Crystal; Symmetry; Theory; 5d orbital population per Yb atom (occupied states); Normalized first moment of the occupied Yb 5d projected density of states about EF [eV]; 4f orbital population per Yb atom (occupied states); Normalized first moment of the occupied Yb 4f projected density of states about EF [eV]; 3d orbital population per Co atom (occupied states); Normalized first moment of the occupied Co 3d projected density of states about EF [eV]
Yb2Co3Ga9; Cmcm; r²SCAN; 2.3; -3.63; 13.7; -0.34; 8.0; -1.46